{"compound": "AlB2N2P", "space_group": "I-4m2", "system": "(100) surface, 7.4 Å film", "method": "LDA", "remark": "doubtful: the gap is so narrow that the bands may be crossed or inverted", "theoretical electronic band gap [eV]": 0.03}
{"compound": "MgNb₂S₄", "space_group": "#58", "system": "(0 0 1) face, 5.0 Å film", "method": "PBEsol+DMFT", "largest persistent d-electron local moment in the paramagnet [μB]": 0.108, "highest instantaneous on-site magnetic moment of the d electrons [μB]": 1.633}
{"compound": "rutile VO₂", "space_group": "#136", "system": "(1 1 0) face, 9.6 Å film", "method": "HSE06", "net spin moment [μB per atom]": 0.33}
{"compound": "Ni₅PdFe₂", "space_group": "#139", "method": "EAM (force field)", "K0 [GPa]": 149}
{"compound": "SrCrO4", "space_group": "I41/a", "method": "MS1", "mh* (harmonic average over directions) [m_0]": 3.141}
{"compound": "Ba₂FeBiO₆", "space_group": "#225", "system": "(1 1 0) face, 5.8 Å film", "method": "HSE06", "remark": "not the ground state; doubtful: it includes the strain energy of another functional's geometry", "γ_surf [J m-2]": 0.51}
{"compound": "CrRh₂Sn", "space_group": "#123", "system": "Pt_Rh, 1 in 16", "method": "PBEsol", "density of states N(E) averaged over approximately EF ± 0.4 eV [states/eV per atom]": 0.758, "spin polarization P close to the Fermi level [%]": 51.54, "total magnetization of the cell [μB]": 28.49, "highest spin moment of any atom [μB]": 3.170}
{"compound": "Mg₅RhIn₂", "space_group": "#38", "method": "AM05", "cell volume per atom [Å³ per atom]": 19.3}
{"compound": "WCrFeAl", "space_group": "#216", "system": "Si_Al, 1 in 8", "method": "r2SCAN+rVV10", "total magnetization of the cell [μB]": 7.053}
{"compound": "infinite-layer SrCuO₂", "space_group": "#123", "method": "LDA", "density of states N(E) averaged over approximately EF ± 0.4 eV [states/eV per atom]": 0.238}
{"compound": "RuSi₄P₄", "space_group": "#1", "system": "Sn_P (site 4 of 4), 1 in 24", "method": "r2SCAN", "cell length a [Å]": 4.975, "b-axis lattice constant [Å]": 5.665, "lattice parameter c [Å]": 6.220, "average bond length at the dopant site (4 nearest neighbors) [Å]": 2.498, "lattice volume change on a per-atom basis [%]": 1.445}
{"compound": "Ca₃ScAu₄", "space_group": "#123", "system": "Zn_Au (14-fold site), 1 in 16", "method": "PBEsol", "substitution energy E_sub [eV]": 1.12}
{"compound": "LiGaPb₂O₆", "space_group": "#162", "method": "PBEsol", "formation energy from the elements [eV atom⁻¹]": -1.18}
{"compound": "Fe₂CoNiGe₈", "space_group": "#71", "method": "LDA", "net spin moment [μB per atom]": 0.10}
{"compound": "NdPt₅", "space_group": "#191", "method": "PBEsol+SOC", "density of states N(E) averaged over approximately EF ± 0.4 eV [states/eV per atom]": 1.531, "highest spin moment of any atom [μB]": 2.936, "maximum absolute local orbital moment [μB]": 1.557}
{"compound": "La₂AsTe", "space_group": "#123", "system": "neutral Te_As, 32-atom cell", "method": "OFR2", "remark": "doubtful", "density of states N(E) averaged over approximately EF ± 0.4 eV [states/eV per atom]": 0.524}
{"compound": "CsAlH₂", "space_group": "#63", "system": "(1 0 0) face, 14.8 Å film", "method": "PET-OMat-S+D3(BJ) (machine-learned potential)", "γ_surf [J m-2]": 0.39}
{"compound": "Y4Sn3Si5", "space_group": "C2", "method": "r2SCAN", "remark": "doubtful: it includes the strain energy of another functional's geometry", "energy relative to the composition-weighted average of YSi₂ and YSn₂ in their I41/amd forms [meV/atom]": 80.48}
{"compound": "CoPt₂", "space_group": "#141", "system": "(0 0 1) face, 5.7 Å film", "method": "HSE06", "remark": "doubtful: it includes the strain energy of another functional's geometry", "γ_surf [J m-2]": 2.20}
{"compound": "roterbärite (CuPdBiSe₃)", "system": "(0 0 1) face, 13.3 Å film", "method": "PBEsol", "ionization potential [eV]": 5.14}
{"compound": "Cd3HgZn2Te6", "space_group": "P3m1", "system": "neutral Cu interstitial, 36-atom cell, from the pure elements", "method": "LDA", "remark": "doubtful: it includes the strain energy of another functional's geometry", "ΔEf [eV]": 1.81}
{"compound": "LaAuS₂", "space_group": "#12", "system": "(0 1 0) face, 6.9 Å film", "method": "PBEsol+D3(BJ)", "EA [eV]": 3.31}
{"compound": "Ag₃CuAl₃", "space_group": "#107", "method": "WC", "density of states N(E) averaged over approximately EF ± 0.4 eV [states/eV per atom]": 0.288}
{"compound": "Y₃N₂", "space_group": "#166", "system": "(112̄0) face, 6.9 Å film", "method": "GAM", "workfunction [eV]": 2.90}
{"compound": "MnFe14Ga", "space_group": "Cmmm", "system": "neutral Fe vacancy (site 6 of 6), 32-atom cell", "method": "r2SCAN", "density of states N(E) averaged over approximately EF ± 0.4 eV [states/eV per atom]": 0.730, "spin polarization P close to the Fermi level [%]": -54.82, "total magnetization of the cell [μB]": 77.68, "highest spin moment of any atom [μB]": 3.453}
{"compound": "Ca₂MoAgO₆", "space_group": "#12", "method": "PBEsol", "density of states N(E) averaged over approximately EF ± 0.4 eV [states/eV per atom]": 0.238}
{"compound": "ScAg₈Zn₄", "space_group": "#12", "system": "neutral V_Ag (12-fold site), 26-atom cell", "method": "BLYP", "density of states N(E) averaged over approximately EF ± 0.4 eV [states/eV per atom]": 0.452}
{"compound": "In3AlSb4", "space_group": "R3m", "system": "Si substituting for Sb (site 4 of 4), 1 in 16", "method": "r2SCAN+D4", "substitution energy E_sub [eV]": 1.18}
{"compound": "Ti₃Nb₂C₄", "space_group": "#12", "system": "(0 0 1) face, 13.1 Å film", "method": "HISS", "density of states N(E) averaged over approximately EF ± 0.2 eV [states/eV per atom]": 0.319}
{"compound": "Na3SeH", "space_group": "Pm-3m", "method": "MACE-MPA-0 (machine-learned potential)", "G_VRH [GPa]": 20.34, "Young's modulus (Voigt–Reuss–Hill average) [GPa]": 45.69, "elastic tensor component C11 [GPa]": 52.12, "elastic tensor component C12 [GPa]": 4.27, "elastic tensor component C44 [GPa]": 18.24, "ν (Hill average)": 0.123}
{"compound": "Ta5V4Mo", "space_group": "Cm", "method": "TM", "density of states N(E) averaged over approximately EF ± 0.4 eV [states/eV per atom]": 1.381}
{"compound": "HfZr7Fe2Ni2As4", "space_group": "Cm", "method": "r2SCAN", "mass density [g/cc]": 7.927, "⟨dNN⟩ [Å]": 2.537, "cell length a [Å]": 10.68, "b-axis lattice constant [Å]": 7.404, "lattice parameter c [Å]": 7.662, "conventional unit cell angle β [°]": 111.5}